DFT results

At the r2SCAN meta-GGA level, a neutral single vacancy in α-Ti (Ti-rich) shows an unrelaxed defect formation energy of 2.40 eV.
According to r2SCAN meta-GGA, the neutral O vacancy in La$_3$YO$_6$ in Ia-3, no. 206 (O-rich) has an unrelaxed defect formation energy of 6.85 eV and a ΔM$_{net}$ of 0.0 μ_B.
According to r2SCAN meta-GGA, the neutral Co vacancy in Mn$_2$CoGa in Imm2, no. 44 (Co-rich) has an unrelaxed defect formation energy of 1.43 eV and a ΔM$_{net}$ of 1.1 μ_B.
At the r2SCAN meta-GGA level, a neutral Bi vacancy in Bi2Cu2O2SeS in P4mm (site 1a at 0 0 0, Bi-rich) shows an unrelaxed defect formation energy of 3.21 eV.